adsorbate-free α-Al$_{2}$O$_{3}$(0001), ordered monolayer of the phosphonic acid C18H39O3P (R-PO(OH)2 → RPO3H* + H*, R = octadecyl, H* on a surface anion), 2.56 molecules per nm², 1 per cell
functional: rev-vdW-DF2
remark: protons moved, so the layer isn't quite the equation's product; includes a rearrangement of the surface
tail gauche bond count: 0 per cell
mean count of surface attachment bonds: 3 per molecule
avg. bond length, adsorbate O to substrate Al: 1.82 angstrom

sigma-3 asymmetric tilt grain boundary (11 11 $\bar{1}$)/(115) with tilt axis [1$\bar{1}$0] in fcc Cu
functional: r2SCAN + Landauer transport
remark: this method missed its lab check
specific resistance: 0.105 fΩ m²
electron reflection coefficient R (mean), (11 11 $\bar{1}$) side incidence: 12.4 %
electron reflection coefficient R (mean), (115) side incidence: 9.05 %
Landauer G/A: 1.027 ×10¹⁵ S/m²

hexagonal La$_{2}$O$_{3}$ (P$\bar{3}$m1, trigonal), Ce incorporated on the La sublattice (Ce$_{\mathrm{La}}$)
functional: DFT-r2SCAN
remark: the spin is unsure; this charge state isn't settled
local magnetic moment on the Ce atom in charge state -1, within its PAW sphere: 1.06 μB

α-quartz SiO2 (P3221), C on Si's site next to Sn on Si's site, charge +1, spin 1/2, about C1 symmetry, nucleus: O with 1 Si at 1.67 Å, with the most spin
functional: DFT-HSE06
smallest-magnitude principal value of the ¹⁷O hyperfine tensor: 94.0 MHz
intermediate-magnitude principal value of the ¹⁷O hyperfine tensor: 95.2 MHz
largest-magnitude principal value of the ¹⁷O hyperfine tensor: -310 MHz
core contribution to the ¹⁷O Fermi contact term: 112 MHz

hydroxylated m-HfO$_{2}$($\bar{1}$11) slab with 2.3 singly coordinated and 2.3 bridge-bonded OH groups per nm² of surface, C atom (in C7H9Ru; bonded to 3 C and Ru) of the adsorbed product of the step O-H* + Ru(EtCp)(dmpd) → O-Ru(EtCp)* + Hdmpd (dmpd = 2,4-dimethylpentadienyl), coverage 0.76 per nm²
functional: HSE06 ΔSCF on r2SCAN+rVV10 geometries
remark: its lab check passed, but had no case like this; the product may have lower forms
C 1s binding energy (referenced to the vacuum level of the adsorbate-free surface, calibrated to one measured line): 290.31 eV

adsorbate-free Ir (111) facet, C atom (bonded to O and Mo, and to Ir of the surface; one of 3 alike) of intact adsorbed Mo(CO)6, coverage 0.98 per nm²
functional: RPBE ΔSCF on r2SCAN+rVV10 geometries
remark: not checked against measurements; at best metastable, as a reacted form is lower
chemical shift ΔE$_{b}$ of the C 1s photoelectron line after adding the work function of the surface without adsorbates, taking C attached to O and Mo in gas-phase Mo hexacarbonyl as zero: -1.93 eV

free-standing rutile (P42/mnm) TiO$_{2}$(001) slab with 5 cation layers, bare
functional: r2SCAN+rVV10
remark: not checked against measurements
mean cation–anion bond length in cation layer 1 (numbered from the surface, average of the two faces): 1.825 angstrom
mean cation–anion bond length in cation layer 2 (numbered from the surface, average of the two faces): 1.952 angstrom
mean cation–anion bond length in cation layer 3 (numbered from the surface, average of the two faces): 1.912 angstrom

dissociative electron ionisation of an isolated CClI molecule into CCl⁺, atomic iodine and 2 outgoing electrons
functional: CCSD(T)//ωB97X-D3(BJ)
thermochemical threshold E$_{th}$(0 K): 10.69 eV

cubic diamond (C), native C interstitial (C$_{\mathrm{i}}$), charge -1, spin 1/2, about C2v symmetry, nucleus: C with 4 C at 1.56 to 1.58 Å, 2.56 Å from the atom with the most spin, mean of 2 alike
functional: r2SCAN on HSE06 geometries
N↑ − N↓ in the atom's Voronoi cell: 0.007 electrons

F-transfer step from adsorbed CFO to the Mo(110) surface, CFO* → CO* + F*
functional: optB88-vdW//rev-vdW-DF2
remark: the same calculation in rev-vdW-DF2 missed its lab check
barrier height from the adsorbed reactant to the transition state: 0.14 eV

Gd-doped wurtzite GaN with Gd on 8.33% of cation sites, (0001) film at 0% biaxial strain, one quasi-random Ga44Gd4N48 cell
functional: HSE06 on r2SCAN+rVV10 geometries
remark: this method missed its lab check; 4f levels left out
computed band gap (counting any defect levels): 3.18 eV

Ca and Hf co-doped wurtzite Al$_{0.67}$Sc$_{0.33}$N (2.08% and 2.08% of cation sites, respectively), stress-free, one quasi-random Al30Sc16HfCaN48 cell, single domain
functional: DFT (LDA)
remark: not checked against measurements
piezoelectric stress coefficient e$_{33}$: 2.95 C/m2
piezoelectric stress coefficient e$_{31}$: -0.80 C/m2
piezoelectric stress coefficient e$_{15}$: -0.26 C/m2
effective thin-film piezoelectric coefficient e$_{31}$,f: -3.17 C/m2

intralayer W_i in freestanding 1L-WSe$_{2}$ (2H, biaxial strain ε = +2%)
functional: DFT-HSE06
remark: the same atoms are lower as another defect; such sites, shapes and spins missed their lab check
spin magnetic moment per supercell, charge state +1: 1 μB
spin magnetic moment per supercell, charge state 0: 0.0 μB
spin magnetic moment per supercell, charge state -1: 1 μB

polar orthorhombic ZrO$_{2}$ (space group 29) with cation-site Sb at 12.5% and compensating O vacancies on 3.12% of the O sublattice, stress-free, one quasi-random Zr28Sb4O62 cell, single domain, axis 1 the long one and 3 along the polarization as counted from fluorite
functional: DFT-PBEsol
remark: not checked against measurements
piezoelectric stress coefficient e$_{31}$: -1.95 C/m2
piezoelectric stress coefficient e$_{32}$: -1.95 C/m2
piezoelectric stress coefficient e$_{15}$: -0.61 C/m2
piezoelectric stress coefficient e$_{24}$: 0.76 C/m2

H-covered Ru(0001) (1 ML, fcc sites), butanethiol adsorbed, 1.01 nm² cell, gas at 10 Pa
functional: transition-state theory on optB88-vdW//r2SCAN+rVV10
remark: not checked against measurements
log10(equilibrium coverage) of the molecularly adsorbed species at 250 °C, as a fraction of sites and with reactions neglected: -6.8

gaseous ReCp(CO)2(PF3)
functional: PBE0-D3(BJ)
dipole moment: 4.86 D
HOMO level: -6.89 eV
computed frontier orbital energy gap: 6.25 eV
vibrational zero-point energy: 298.3 kJ/mol
absolute entropy at 298 K (standard state): 502 J/(mol K)
harmonic IR peak position of the most intense band: 2042 cm^-1

one N atom replacing one O atom in amorphous In-Ga oxide (In:Ga atomic ratio 3:1), at an O site originally bonded to Ga at 1.91 Å, In at 2.20 Å, In at 2.21 Å, In at 2.33 Å
functional: DFT-HSE06
remark: a learned potential made the glass; not checked against measurements, and a related check on crystals missed; the RPA puts such levels lower in energy; one site in one model
transition level (−/+) below E$_{c}$: 0.63 eV

organosilicate glass (SiCOH) with one methyl group to three Si (modelled as Si30C10O55H30), one NH3 molecule, at one cell's bottleneck, centred 1.25 Å from the nearest atom of the undisturbed glass, closest contact H to O 2.10 Å
functional: PBE0-D3(BJ) on r2SCAN+rVV10 geometries
remark: not checked against measurements; the glass is a bond-switching model; a lower path may be missing
E$_{TS}$ − E$_{gas}$ for permeation (TS: highest point of the easiest path through the glass, gas: free-gas reference state): 0.36 eV
overall diffusion barrier along the optimal minimum-energy path (MEP) through the glass, referenced to the lowest-energy site: 0.77 eV

amorphous InGaZnO4 (cooled at 270 K/ps), O atom (bonded to 2 Ga and 2 Zn; 3.21 Å from the defect) at an O vacancy holding one H (charge +1; as H on metal; the missing O was bonded to 2 In and 2 Zn; nearest metals Zn at 1.8 Å, Zn at 1.8 Å, In at 2.6 Å, In at 2.7 Å and Ga at 2.8 Å)
functional: LAK on r2SCAN geometries
remark: such values missed their lab check; a learned potential made the glass
C_Q(¹⁷O): -2.19 MHz

Σ31 (7-32)[11-2] symmetric tilt grain boundary in CsCl-type IrAl
functional: DFT-PBEsol
remark: not checked against measurements
grain boundary energy per unit area: 1.526 J/m²

Zn/Ta co-substituted AlN in the layered hexagonal phase, kept flat, with cation-site fractions of 8.33% and 4.17%, respectively, stress-free, one quasi-random Al42Zn4Ta2N48 cell
functional: DFT (LDA)
remark: not checked against measurements
energy difference from the wurtzite phase, E − E$_{wurtzite}$: 175.5 meV per formula unit

CuAl2 (I4/mcm), Ar trapped at a vacancy of Cu, Ar next to 11 Al and 3 Cu, one Al atom moved from its own site to a site of Cu
functional: PBEsol on rescaled r2SCAN geometries
remark: not checked against measurements; the small cell strains the interstitial, raising its energy
vacancy trapping energy of interstitial argon neglecting zero-point energy (positive when trapping is favorable): 1.77 eV
zero-point-corrected vacancy binding energy E$_{bind}$ of interstitial Ar (ZPE from r2SCAN, positive when binding is favorable): 1.77 eV

amorphous Si3N4 with 4.3 NH2 and 4.3 NH per nm², inhibitor layer of ethanethiol (bound by EtSH + NH2* → C2H5S* + NH3), 1.16 nm² cell
functional: r2SCAN+rVV10
remark: this method missed its lab check on layers' densities and losses; one patch of a glass that a learned potential made; the slab has a lower form; this layer may not form
incremental reaction energy per molecule from 0 to 0.9 molecules per nm²: -0.31 eV
incremental reaction energy per molecule from 0.9 to 1.7 molecules per nm²: -0.19 eV
incremental reaction energy per molecule from 1.7 to 2.6 molecules per nm²: -0.16 eV
incremental reaction energy per molecule from 2.6 to 3.4 molecules per nm²: -0.08 eV
incremental reaction energy per molecule from 3.4 to 4.3 molecules per nm²: 0.55 eV

an isolated pair of neutral Cl and Sn atoms, lowest electronic state found, the interaction energy over the bare nuclei's repulsion
functional: scalar-relativistic r2SCAN
remark: not checked against measurements
ratio of the interatomic potential to the unscreened nuclear Coulomb repulsion at 2 Å: -0.000421
ratio of the interatomic potential to the unscreened nuclear Coulomb repulsion at 2.2 Å: -0.000685